At the RPBE level, the Ti-doped Σ7 (321)[-111] symmetric tilt grain boundary of bcc Mo (solute coverage 1.08 atoms/nm²) (remark: the same calculation in r2SCAN missed its lab check; the solute's site lies off the boundary plane) shows an E_seg at the most stable site (reference: most stable site in bulk Mo, negative = bound) of 0.00 eV.